{"compound": "Ca4IrO6", "space_group": "No. 167", "system": "vanadium dopant on an Ir site, 1/4 substitution", "method": "PBEsol", "net spin magnetic moment per cell [μB]": 2, "max. atomic spin moment m_s [μB]": 0.394}
{"compound": "cobaltic chloride (CoCl3)", "system": "atomically thin sheet", "method": "HSE06+SOC", "calculated largest energy gap near the Fermi level [eV]": 3.570, "calculated highest occupied to lowest unoccupied eigenvalue gap [eV]": 3.570}
{"compound": "Li4SrAs2", "space_group": "R-3m", "system": "(11-20) surface, 10.9 Å film", "method": "PBEsol", "surface energy σ [J m-2]": 0.9}
{"compound": "Y5Zn2Bi", "space_group": "I4/mcm", "system": "Zr substituting for Y (14-fold site), 1 in 20", "method": "HSE12", "electronic DOS in a window of about ±0.4 eV centered on the Fermi energy [states/eV per atom]": 0.544}
{"compound": "Hf2GaC", "space_group": "No. 194", "system": "(11-20) surface plane, 8.1 Å thick layer", "method": "BEEF-vdW", "electronic DOS in a window of about ±0.2 eV centered on the Fermi energy [states/eV per atom]": 0.722}
{"compound": "BaCaMnCoO5", "space_group": "I4/mmm", "method": "N12", "remark": "doubtful: it includes the strain energy of another functional's geometry", "BaCaMn2O5–BaCaCo2O5 mixing energy (P4/mmm endmembers as reference) [meV/atom]": -19.96}
{"compound": "RbNbCl6", "space_group": "No. 166", "system": "(11-20) surface plane, 14.4 Å thick layer", "method": "OFR2", "remark": "doubtful: it includes the strain energy of another functional's geometry", "surface energy σ [J m-2]": 0.1}
{"compound": "Bi3Se3O", "space_group": "No. 176", "system": "(0001) surface plane, 15.1 Å thick layer", "method": "r2SCAN+rVV10", "electronic DOS in a window of about ±0.2 eV centered on the Fermi energy [states/eV per atom]": 0.404}
{"compound": "AgAl3P2Te2", "space_group": "P-4m2", "method": "PBEsol", "V/N [Å3/atom]": 25}
{"compound": "YCd7Se8", "space_group": "No. 42", "system": "two solute atoms near each other", "method": "TM", "electronic DOS in a window of about ±0.4 eV centered on the Fermi energy [states/eV per atom]": 0.154}
{"compound": "MgCdSn4O6", "space_group": "No. 8", "method": "HSE06+D3(BJ)", "calculated largest energy gap near the Fermi level [eV]": 2.009, "calculated highest occupied to lowest unoccupied eigenvalue gap [eV]": 2.009}
{"compound": "Sc3Sb2Te", "space_group": "No. 194", "system": "neutral Te-on-Sc antisite (next to 6 Sb), relative to the pure elements, supercell of 48 atoms", "method": "MACE-MPA-0 (machine-learned potential)", "defect formation enthalpy ΔH_f [eV]": 4.0}
{"compound": "ScHCl", "space_group": "No. 166", "method": "r2SCAN+D3(BJ)", "electronic DOS in a window of about ±0.2 eV centered on the Fermi energy [states/eV per atom]": 0.198}
{"compound": "NpSeO5", "system": "N dopant on an O site (site 3 of 3) in a sheet, N doping level: 10%", "method": "LDA+U", "remark": "doubtful", "CBM depth below vacuum [eV]": 5.4}
{"compound": "Ti4VGa3", "space_group": "I4/mmm", "system": "Sn substituting for Ga (8-fold site), 1 in 12", "method": "r2SCAN", "unit-cell parameter a [Å]": 4.386, "unit-cell parameter c [Å]": 12.92, "avg. dopant–NN distance (8 neighbors) [Å]": 2.779, "relative change in volume per atom [%]": 1.311}
{"compound": "Ca3YHf2As6", "space_group": "No. 12", "system": "(0 1 0) surface plane, 5.9 Å thick layer", "method": "HSEsol", "workfunction [eV]": 4.6}